Computed values

fluorine-terminated rutile SnO$_2$(110) at 9.3 F nm⁻², top Sn atom (originally bonded to 5 O and 1 F) carrying 2 SCH3 (the surface has 2 F fewer), A = 1.29 nm² per surface cell | r2SCAN+rVV10 (remark: a state may be metastable; sensitive to the slab's thickness) | net Bader charge on the Sn atom: 2.15 e | total Bader charge on the ligands: -0.48 e | displacement of the Sn atom away from the surface: 2.16 angstrom | minimum Sn-surface bond length: 2.10 angstrom | number of remaining Sn–surface bonds: 2